Computed values

* diamond (carbon), Al substitutional complexed with an Al substitutional (Al(C)–Al(C)), charge +1, spin 1/2, about Cs symmetry, nucleus: C with 3 C at 1.50 to 1.51 Å and 1 Al at 1.94 Å, with the most spin: DD-PBE0 on HSE06 geometries A_iso(¹³C) 60.9 MHz, dipolar ¹³C hyperfine coupling constant T (A∥ = a_iso + 2T) 38.4 MHz, net spin within the atom's Voronoi cell 0.321 electrons
* 4H-silicon carbide, substitutional P on the Si site complexed with substitutional Be on the Si site (P(Si)–Be(Si)), 4H polytype, charge 0, spin 1/2, on the hexagonal site of Si and the quasi-cubic site of Si, about C1 symmetry, nucleus: C with 3 Si at 1.86 Å, with the most spin: r²SCAN on HSE06 geometries (remark: in a test radical the isotropic part was over 25% off the all-electron value) A_iso(¹³C) 107 MHz, dipolar ¹³C hyperfine coupling constant T (A∥ = a_iso + 2T) 51.5 MHz